Calculations on a Cl-on-Br substitution (site 2 of 2) in Tl$_{2}$KBr$_{3}$ (C2/m) (1-in-15 replacement) with HSE06 hybrid DFT yield a substitution energy of -0.21 eV.
With DFT-LDA, we obtain for a Sn-on-Ge substitution in Ti$_{2}$Ge (I4/mmm) (1-in-10 replacement) (remark: doubtful: it includes the strain energy of another functional's geometry) a substitution energy of 1.15 eV.
Calculations on a Mo-on-W substitution in V$_{2}$WTaC$_{4}$ (P2/m) (1-in-4 replacement) with DFT (PBEsol) yield a substitution energy of -0.15 eV.
Calculations on Ti substituting for Ta (12-fold site) in Ta3B2 (P4/mbm) (1 in 18) with SevenNet-l3i5 (machine-learned potential) yield a substitution energy of -0.21 eV.
With r2SCAN meta-GGA, we obtain for Pd substituting for Co in Co2ZrSi2 (I4/mmm) (1 in 10) a substitution energy of 0.23 eV.
With HSE06 hybrid DFT, we obtain for a Se-on-O substitution (4-fold site) in orthorhombic TiLaO$_{3}$ (1-in-24 replacement) (remark: doubtful: it includes the strain energy of another functional's geometry) a substitution energy of 5.21 eV.
Calculations on a Si-on-Al substitution (14-fold site) in Al$_{3}$Co$_{4}$Ti$_{2}$ (P-3m1) (1-in-12 replacement) with HSE06 hybrid DFT (remark: doubtful) yield a substitution energy of 0.09 eV.
Calculations on a C-on-Se substitution in rock-salt ScSe (1-in-16 replacement) with SOGGA11 yield a substitution energy of 1.63 eV.
With r2SCAN meta-GGA, we obtain for a Cu-on-Fe substitution (next to 6 Fe, 5 Mn and 3 Ni) in NiFe$_{3}$Mn$_{3}$ (R3m) (1-in-12 replacement) (remark: doubtful: the cells may be in different spin or electronic states, so their differences needn't come from the stated change) a substitution energy of 0.14 eV.
With r2SCAN+rVV10, we obtain for a Ni-on-Pd substitution (site 2 of 4) in BiCu$_{2}$Pd$_{9}$ (P4/mmm) (1-in-18 replacement) (remark: doubtful: it includes the strain energy of another functional's geometry) a substitution energy of 0.26 eV.
With BEEF-vdW, we obtain for a Cd-on-In substitution in InPt$_{4}$ (C2/c) (1-in-6 replacement) a substitution energy of 0.60 eV.
Calculations on an In-on-Si substitution in thortveitite-type Sc$_{2}$Si$_{2}$O$_{7}$ (1-in-8 replacement) with r2SCAN+D3(BJ) (remark: doubtful: it includes the strain energy of another functional's geometry) yield a substitution energy of 7.26 eV.
With HSE06 hybrid DFT, we obtain for a Mn-on-Ni substitution (5-fold site) in Ni$_{2}$Ti$_{2}$HfSi$_{3}$ (Pm) (1-in-8 replacement) a substitution energy of 1.80 eV.
Calculations on Zn substituting for In (next to 1 In and 11 Pd) in Pd13In3 (Amm2) (1 in 6) with DFT (PBEsol) yield a substitution energy of 0.48 eV.
Calculations on an O-on-F substitution in LuF$_{3}$ (Pm-3m) (1-in-24 replacement) with r2SCAN+rVV10 yield a substitution energy of 4.49 eV.
Calculations on a Pb-on-Al substitution in Al$_{2}$ZnNi$_{3}$ (P4/mmm) (1-in-8 replacement) with r2SCAN meta-GGA yield a substitution energy of 3.16 eV.
Calculations on a La-on-Y substitution in CuYSe$_{2}$ (P2$_{1}$/c) (1-in-8 replacement) with HSE06 hybrid DFT (remark: doubtful: it includes the strain energy of another functional's geometry) yield a substitution energy of -0.39 eV.
Calculations on a Ni-on-Mg substitution in wolframite-type WMgO$_{4}$ (1-in-8 replacement) with r2SCAN meta-GGA yield a substitution energy of 4.01 eV.
Calculations on a Bi-on-Pd substitution (4-fold site) in CuPd$_{2}$Co$_{3}$Se$_{8}$ (R3m) (1-in-4 replacement) with r2SCAN+SOC (remark: doubtful: it includes the strain energy of another functional's geometry) yield a substitution energy of 1.62 eV.
Calculations on a S-on-O substitution in BiLa$_{3}$O (R-3m) (1-in-9 replacement) with MACE-MPA-0 (machine-learned potential) yield a substitution energy of 2.96 eV.
Calculations on Al substituting for Co in hcp Co (P63/mmc) (1 in 36) with PET-OMat-S (machine-learned potential) yield a substitution energy of -0.82 eV.
With PET-OMat-S (machine-learned potential), we obtain for a Bi-on-Te substitution (site 5 of 5) in Ge$_{2}$Sb$_{4}$Se$_{3}$Te$_{5}$ (Cm) (1-in-15 replacement) (remark: doubtful: it includes the strain energy of another functional's geometry) a substitution energy of 0.56 eV.
Calculations on a Pb-on-Ag substitution in SnAg$_{2}$MgSe$_{4}$ (I-42m) (1-in-10 replacement) with r2SCAN meta-GGA yield a substitution energy of 0.53 eV.
Calculations on a Cd-on-Tl substitution in TlPO$_{4}$ (Cmcm) (1-in-6 replacement) with SevenNet-l3i5 (machine-learned potential) yield a substitution energy of -0.26 eV.
With DFT-LDA, we obtain for Cd substituting for In (site 1 of 3) in In3Ga3P2Sb4 (Cm) (1 in 9) (remark: doubtful: it includes the strain energy of another functional's geometry) a substitution energy of 0.38 eV.
Calculations on Ni substituting for Pt (14-fold site) in Mg4Pt3 (R-3m) (1 in 12) with r2SCAN meta-GGA yield a substitution energy of 1.54 eV.
Calculations on a Zr-on-Y substitution (14-fold site) in In$_{2}$PdY$_{6}$ (P-62m) (1-in-18 replacement) with PET-MAD-S 1.6 (machine-learned potential) yield a substitution energy of 0.48 eV.
With r2SCAN+SOC, we obtain for a Pd-on-Pt substitution in Ga$_{3}$PtZr$_{4}$ (Pmm2) (1-in-4 replacement) (remark: doubtful: it includes the strain energy of another functional's geometry) a substitution energy of 1.07 eV.
With r2SCAN+rVV10, we obtain for a Cr-on-Cu substitution (4-fold site) in alpha-V$_{2}$Cu$_{3}$O$_{8}$ (1-in-6 replacement) (remark: doubtful: it includes the strain energy of another functional's geometry) a substitution energy of -2.32 eV.
With revTPSS, we obtain for an Al-on-Ge substitution in Ca$_{2}$GeS$_{4}$ (Ama2) (1-in-4 replacement) (remark: doubtful: it includes the strain energy of another functional's geometry) a substitution energy of -0.28 eV.
With r2SCAN meta-GGA, we obtain for an As-on-O substitution (3-fold site) in Nb$_{3}$HfO$_{6}$ (R-3) (1-in-24 replacement) (remark: doubtful: two programs disagree under PBEsol) a substitution energy of 6.95 eV.
With DFT (PBEsol), we obtain for N substituting for C (site 6 of 6) in GeSi3C3Sn (P1) (1 in 12) a substitution energy of -0.66 eV.